cubic niobium-three-tin by DFT-PBE → density ρ 8.77 g/cm^3, atomization energy per atom 6.21 eV per atom, DOS at EF 1.91 per eV per atom; vs measured: density 8.92 g/cm³
Na2CdSn [P63/mmc] by DFT-PBE → density ρ 4.07 g/cm^3, energy above the convex hull of competing phases -44 meV per atom, atomization energy per atom 1.74 eV per atom, DOS at EF 0.08 per eV per atom
Hf4CoP [P6222] by DFT-r2SCAN → density ρ 12.51 g/cm^3, energy above the convex hull of competing phases 75 meV per atom, atomization energy per atom 6.23 eV per atom, DOS at EF 0.85 per eV per atom
CoFe3Mo4O16 [Cm, #8] by r²SCAN+U → density ρ 4.37 g/cm^3, energy above the convex hull of competing phases 17 meV per atom
B2C2La [P4/mbm, #127] by DFT-r2SCAN → density ρ 5.28 g/cm^3, energy above the convex hull of competing phases -99 meV per atom, DOS at EF 0.17 per eV per atom
Na3FeN2 [P42/mnm] by DFT-r2SCAN → density ρ 2.52 g/cm^3, energy above the convex hull of competing phases 183 meV per atom, atomization energy per atom 2.87 eV per atom
BrCl4CsTh [Pnma, #62] by DFT-r2SCAN → density ρ 3.62 g/cm^3, energy above the convex hull of competing phases 16 meV per atom, atomization energy per atom 4.28 eV per atom
ilmenite sodium metaniobate by DFT-r2SCAN → density ρ 4.25 g/cm^3, energy above the convex hull of competing phases -49 meV per atom, atomization energy per atom 5.95 eV per atom; vs measured: NaNbO3 (orthorhombic, Pbcm): density 4.55 g/cm³
AsFeTi [P4/nmm, #129] by r²SCAN+rVV10 → density ρ 6.97 g/cm^3, energy above the convex hull of competing phases 18 meV per atom, atomization energy per atom 5.00 eV per atom, DOS at EF 0.26 per eV per atom
CuRe2O8 (cupric perrhenate) [P-1, #2] by r²SCAN+rVV10 → density ρ 5.65 g/cm^3, energy above the convex hull of competing phases -49 meV per atom, atomization energy per atom 5.44 eV per atom
Cl7Mn2Mo [C2, #5] by r²SCAN+rVV10 → density ρ 3.35 g/cm^3, energy above the convex hull of competing phases 31 meV per atom, atomization energy per atom 3.69 eV per atom
NbO4Rh [Cmmm, #65] by DFT-r2SCAN → density ρ 6.45 g/cm^3, atomization energy per atom 5.90 eV per atom, DOS at EF 0.132 per eV per atom
Ca2MnO6Tc [C2/m, #12] by DFT-r2SCAN → density ρ 4.98 g/cm^3, energy above the convex hull of competing phases 22 meV per atom, atomization energy per atom 5.58 eV per atom
NaAuS [Fddd] by r²SCAN+rVV10 → density ρ 6.27 g/cm^3, energy above the convex hull of competing phases -10 meV per atom, atomization energy per atom 3.42 eV per atom
full-Heusler Pd2SnY by DFT-r2SCAN → density ρ 9.06 g/cm^3, energy above the convex hull of competing phases 27 meV per atom, atomization energy per atom 4.77 eV per atom, DOS at EF 0.46 per eV per atom
(C4H8S2)(C2I2) [C2/m, #12] by r²SCAN+D4 → density ρ 2.41 g/cm^3, energy above the convex hull of competing phases 274 meV per atom